Computed values

When the reaction [C4H10O3P]* + HfI4 → I* + [C4H10O3P]HfI3* at a full inhibitor layer of butylphosphonic acid (bound by BuPO3H2 → PC4H10O3* + ½ H2; 5.7 per nm²), less one molecule per cell, on bare Ru(0001) (1.57 nm² cell) is calculated with optB88-vdW//r2SCAN+rVV10 (remark: not checked against measurements; includes a rearrangement of the surface; the reference layer relaxed to a lower form; the top may be a constrained point on the way into the layer), the apparent barrier (transition state vs. separated reactants) is 0.78 eV.
When the reaction [C2H5S]* + Hf(NMe2)4 → NMe2* + [C2H5S]Hf(NMe2)3 (Hf(NMe2)4 = tetrakis(dimethylamido)hafnium) at a full inhibitor layer of ethanethiol (bound by EtSH → C2H5S* + ½ H2; 6.1 per nm²) on clean W(110) surface (1.48 nm² supercell) is calculated with rev-vdW-DF2//r2SCAN+rVV10 (remark: not checked against measurements; from a constrained structure, not a true saddle), the apparent barrier (transition state vs. separated reactants) is 4.85 eV and the surface reaction barrier starting from the adsorbed state is 5.28 eV.